Calculated properties

Na$_6$PBi (R-3m, No. 166), under biaxial strain of +3.6% in the (0001) plane / HSE06 / calculated minimum direct band gap 0.338 eV